Crystal; Space group; Functional; Remark; Mixing energy relative to KO3Cl and KO3I in the P21/m structure [meV per atom]
monoclinic K2O6ICl; Pm; MACE-MPA-0 (machine-learned potential); doubtful: the cell and its end members may not have kept one structure; 7.017